{"compound": "zinc-blende niobium(III) nitride", "space_group": "F-43m", "method": "PBEsol", "remark": "doubtful: it includes the strain energy of another functional's geometry", "energy per atom referenced to the WC-type structure [meV atom⁻¹]": 494.7}
{"compound": "YSi2NbO8", "space_group": "I-4m2", "method": "PBE", "θ_D from elastic constants [K]": 663.3}
{"compound": "cesium strontium chloride (CsSrCl3)", "space_group": "P1", "system": "on the lattice of CsSrBr3", "method": "PBE", "calculated band gap [eV]": 4.6}
{"compound": "potassium hexachloromolybdate(IV) (K2MoCl6)", "space_group": "Fm-3m", "method": "MS2", "magnetization M [μ_B/atom]": 0.2}
{"compound": "TiPtSi", "space_group": "F-43m", "system": "at 16 GPa", "method": "GW (G0W0 from PBEsol)", "calculated band gap [eV]": 1.4}
{"compound": "CuAl", "space_group": "P-6m2", "system": "+2% uniaxial strain along [1-100]", "method": "AM05", "calculated band gap [eV]": 0.0, "expt.": "unstrained CuAl (body-centered orthorhombic): band gap 0 eV (metallic, no gap)"}
{"compound": "hafnium(IV) selenide (HfSe2)", "system": "isolated sheet", "method": "HSE06", "electron affinity χ [eV]": 4.8}
{"compound": "InAlGaScO6", "space_group": "R3", "method": "LDA", "remark": "without LO-TO splitting", "maximum zone-center phonon frequency (no LO-TO splitting) [cm⁻¹]": 684}
{"compound": "MoTi3Si8", "space_group": "P2/m", "method": "optB88-vdW", "ΔE_f [eV/atom]": -0.3}
{"compound": "TiSiC2", "space_group": "P3m1", "system": "P3m1 order with 38% unlike pairs", "method": "PET-OMat-S (machine-learned potential)", "Hill-averaged shear modulus G_H [GPa]": 81.21, "Young's modulus E in the Hill approximation [GPa]": 211.2, "highest phonon frequency at q = 0 for the cell used in the calculation [cm⁻¹]": 788.6, "relative energy vs. P63mc ordering [meV atom⁻¹]": -43.95}
{"compound": "Al2ScF9", "space_group": "P4/mmm", "method": "LAK", "remark": "doubtful: it includes the strain energy of another functional's geometry", "ΔE_f [eV/atom]": -4.0}
{"compound": "Rb2Mg2SbBi", "space_group": "P4mm", "method": "PET-MAD-S 1.6 (machine-learned potential)", "volume [Å³ per atom]": 35}
{"compound": "KO3Br", "space_group": "R3m", "method": "PBE", "lowest optical phonon frequency at Γ (imaginary shown as negative) [cm⁻¹]": 66.79, "relative permittivity ε_r (electronic contribution, averaged over directions)": 2.721, "directionally averaged long-wavelength refractive index": 1.650, "signed birefringence (n_ε − n_ω)": -0.141, "expt.": "refractive index 1.678 (trigonal, at 589 nm, in the basal plane)"}
{"compound": "ReSnS3Se", "space_group": "P3m1", "system": "at 0.5 GPa", "method": "LDA", "magnetization M [μ_B/atom]": 0.1}
{"compound": "ordered Mg0.375Zn0.625O", "space_group": "P3m1", "system": "+2% biaxial strain in the (11-20) plane", "method": "PBEsol", "out-of-plane strain ε_⊥ for the (11-20) orientation [%]": -2.016}
{"compound": "copper monoxide (CuO)", "space_group": "P42/mmc", "method": "PBEsol", "crystallographic density D_x [g/cc]": 6.166, "⟨d_NN⟩ [Å]": 1.930, "a-axis length [Å]": 2.898, "lattice parameter c [Å]": 5.101, "⟨d⟩ from the Cu site to its 4 NNs [Å]": 1.930, "expt.": "CuO (tenorite, C2/c): density 6.4 g/cm³"}
{"compound": "SrZrPd2Bi2", "space_group": "R3m", "method": "vdW-DF", "remark": "doubtful: it includes the strain energy of another functional's geometry", "ΔE_f [eV/atom]": -0.6}
{"compound": "ZrHf2O6", "space_group": "I4/mmm", "system": "at 8 GPa", "method": "SCAN", "calculated minimum direct band gap [eV]": 4.256}
{"compound": "ordered W0.25Mo0.75Se2", "space_group": "Pmm2", "method": "HSE06@PBE", "calculated minimum direct band gap [eV]": 1.571}
{"compound": "Sn7C3Ge4", "space_group": "R3m", "method": "PBE", "ΔE_f [eV/atom]": 0.6}
{"compound": "MgZnSSe", "space_group": "P3m1", "system": "-1.2% biaxial strain in the (0001) plane", "method": "GLLB-SC", "orientationally averaged effective hole mass (harmonic average) [m₀]": 0.402}
{"compound": "palladium monoselenide (PdSe)", "space_group": "Fm-3m", "method": "r²SCAN", "density of states within about 0.2 eV of the Fermi energy [states/eV per atom]": 0.562, "average Fermi velocity [10⁵ m/s]": 9.522, "total-energy difference E − E_P42/m [meV atom⁻¹]": 138.9}
{"compound": "Hf2GeSiO8", "space_group": "I-4", "method": "PBEsol", "remark": "doubtful", "orientationally averaged effective hole mass (harmonic average) [m₀]": 1.411}
{"compound": "SrAu5", "space_group": "P6/mmm", "system": "+0.75% uniaxial strain along [0001]", "method": "PBE", "remark": "without LO-TO splitting", "maximum zone-center phonon frequency (no LO-TO splitting) [cm⁻¹]": 167}